{"compound": "(101)-oriented alpha-cristobalite SiO₂ with 4.9 Q3 Si-OH surface sites per nm²", "system": "band of the Si-O stretch of OH bonded to Si (mixed with the bend of OH bonded to Si; motion of the slab's own bonds; the higher in wavenumber of 2 such; 5 modes per cell) at the reacting site after the step O-MoOCl3* + H → O-MoOCl2* + HCl (earlier: MoOCl4 binds at O-H and loses Cl as HCl), lateral cell size 1.6 nm²", "method": "PBEsol", "remark": "the product may have lower forms", "average length of the stretching bonds [angstrom]": 1.637}
{"compound": "a-InGaZnO₄ surface at a coverage of 6.9 OH/nm²", "system": "band of the Ga-F stretch of F bonded to Ga and W (mixed with the W-O stretch of OH bonded to Ga and W; one mode per cell) at the reacting site before the step O-WF5* + H2O → O-WF4(OH)* + HF (earlier: WF6 binds at O-H and loses F as HF), lateral cell size 1.2 nm²", "method": "PBEsol", "remark": "one small patch, and a learned potential made the glass", "average length of the stretching bonds [angstrom]": 1.967}
{"compound": "β-Si₃N₄(0001) surface terminated with 6.0 NH₂ and 6.0 NH per nm²", "system": "band of the free N-H stretch of hydrogen-bonded NH2 bonded to Hf and Si (one mode per cell) at the reacting site after the step N-HfCl2(NH2)* + NH3 → N-HfCl(NH2)2* + HCl (earlier: HfCl4 binds at N-H and loses Cl as HCl, then NH3 replaces the grafted group's Cl with NH2, releasing HCl), lateral cell size 1.5 nm²", "method": "PBEsol", "remark": "the product may have lower forms", "average length of the stretching bonds [angstrom]": 1.029}